Calculated properties

According to HSE06, a (001)-oriented slab of ScHfNi (thickness ≈ 8 Å, indices referred to the ordered cell, Lu substituted for the outermost Sc) (remark: doubtful: the average over energy may be far from the value at the Fermi level itself, and can even change the other way) has a density of states within about 0.2 eV of the Fermi energy of 0.704 states/eV per atom. According to HSE06, Hf5MoRu4 (P4/mmm, no. 123) has a density of states within about 0.2 eV of the Fermi energy of 0.359 states/eV per atom. According to rSCAN, ScAu3 (Pmmn, no. 59) has a density of states within about 0.2 eV of the Fermi energy of 0.384 states/eV per atom. At the r2SCAN+D3(BJ)-ATM level, V (Pm-3n, no. 223) shows a density of states within about 0.2 eV of the Fermi energy of 1.145 states/eV per atom.